First-principles data

[r²SCAN] La2GaSi2Ge (space group P-6m2), on the lattice of La2GaAl2Ge: avg. NN distance rNN = 2.763 Å, average distance from the Si site to its 3 nearest neighbors = 2.494 Å
[r²SCAN] LuO4Ta (space group I4_1/a), in the LuVO4 lattice: avg. NN distance rNN = 1.925 Å, average distance from the Ta site to its 4 nearest neighbors = 1.867 Å
[GGA-PBEsol] O4PdSe (space group C2/c), in the PdSO4 lattice: avg. NN distance rNN = 1.728 Å, average distance from the Se site to its 4 nearest neighbors = 1.677 Å
[r²SCAN] CuF2O2Pb2 (space group I4/mmm), in the Ba2CuO2F2 lattice: avg. NN distance rNN = 2.284 Å, average distance from the Pb site to its 9 nearest neighbors = 2.780 Å
[GGA-PBEsol] MnZnCl2 (space group C2/m), on the lattice of MnHgCl2: avg. NN distance rNN = 2.758 Å, average distance from the Zn site to its 12 nearest neighbors = 3.698 Å
[r²SCAN] CuIn3Sr (space group I4mm), in the LaCuIn3 lattice: avg. NN distance rNN = 2.748 Å, average distance from the Sr site to its 16 nearest neighbors = 3.569 Å
[r²SCAN] SrAlSi (space group P4/nmm), on the lattice of CaAlSi: avg. NN distance rNN = 2.735 Å, average distance from the Sr site to its 9 nearest neighbors = 3.203 Å
[GGA-PBEsol] Ge2STe (space group Cm), (001) plane strained biaxially by +1%, remaining dimensions unchanged: avg. NN distance rNN = 2.590 Å, d_min(Te–first shell) = 2.798 Å, longest Te–neighbour distance in the first coordination sphere = 3.159 Å
[r²SCAN] SrTa2O6 (space group C2/m), +1.2% shear strain between [100] and [010]: avg. NN distance rNN = 1.945 Å, d_min(Ta–first shell) = 1.818 Å, longest Ta–neighbour distance in the first coordination sphere = 2.222 Å
[GGA-PBEsol] HfIr2Ti (space group P4/mmm), in the ScHfIr2 lattice: avg. NN distance rNN = 2.742 Å, average distance from the Ti site to its 14 nearest neighbors = 2.916 Å
[HSE] Mg7Se2Te5 (space group R3m), +1.8% shear, axes [11-20] and [0001]: avg. NN distance rNN = 2.697 Å, d_min(Mg–first shell) = 2.576 Å, longest Mg–neighbour distance in the first coordination sphere = 2.795 Å
[rVV10] Ga2S4Zn (space group C2/m), in the NiGa2S4 lattice: avg. NN distance rNN = 2.294 Å, average distance from the Zn site to its 6 nearest neighbors = 2.491 Å
[GGA-PBEsol] Ge2LaPt2Ti (space group P-3m1), in the LaScPt2Ge2 lattice: avg. NN distance rNN = 2.696 Å, average distance from the Ti site to its 12 nearest neighbors = 2.861 Å
[r²SCAN] dolomite-type C2MgO6Sr, (0001) plane strained biaxially by +2%, remaining dimensions unchanged: avg. NN distance rNN = 1.502 Å, d_min(Sr–first shell) = 2.604 Å, longest Sr–neighbour distance in the first coordination sphere = 2.604 Å
[r²SCAN] rock-salt CTa, uniaxial strain ∥ [111]: +3%, transverse dimensions constant: avg. NN distance rNN = 2.254 Å, d_min(C–first shell) = 2.254 Å, longest C–neighbour distance in the first coordination sphere = 2.254 Å
[r²SCAN] HgPb2Cl4 (space group C2/m), on the lattice of HgPb2Br4: avg. NN distance rNN = 2.898 Å, mean distance between the Cl site and its first-shell neighbors = 3.085 Å
[r²SCAN] Mg2O3Zn (space group P-3m1), in the Mg2CdO3 lattice: avg. NN distance rNN = 2.185 Å, average distance from the Zn site to its 6 nearest neighbors = 2.212 Å
[r²SCAN] Br5GaK4 (space group I4), (001) plane strained biaxially by +3%, remaining dimensions unchanged: avg. NN distance rNN = 3.177 Å, d_min(Ga–first shell) = 2.746 Å, longest Ga–neighbour distance in the first coordination sphere = 3.337 Å
[HSE] Fr4Na4SeTe3 (space group I4mm), uniaxial strain ∥ [110]: +3%, transverse dimensions constant: avg. NN distance rNN = 3.360 Å, d_min(Te–first shell) = 3.156 Å, longest Te–neighbour distance in the first coordination sphere = 3.257 Å
[r²SCAN] hexagonal OZr, +3.6% shear, axes [0001] and [1-100]: avg. NN distance rNN = 2.171 Å, d_min(O–first shell) = 2.143 Å, longest O–neighbour distance in the first coordination sphere = 2.303 Å
[r²SCAN] O4PbZr (space group I-4m2), in the ZrSnO4 lattice: avg. NN distance rNN = 2.055 Å, average distance from the Pb site to its 6 nearest neighbors = 2.110 Å
[GGA-PBEsol] HfSeSi (space group P4/nmm), in the HfGeSe lattice: avg. NN distance rNN = 2.716 Å, average distance from the Si site to its 8 nearest neighbors = 2.693 Å
[HSE] In3Al4P7 (space group R3m), on the lattice of In3Al4As7: avg. NN distance rNN = 2.486 Å, average distance from the P site to its 4 nearest neighbors = 2.540 Å
[r²SCAN] AgRbS4Sc2 (space group P-6m2), in the RbKSc2S4 lattice: avg. NN distance rNN = 2.777 Å, average distance from the Ag site to its 6 nearest neighbors = 2.944 Å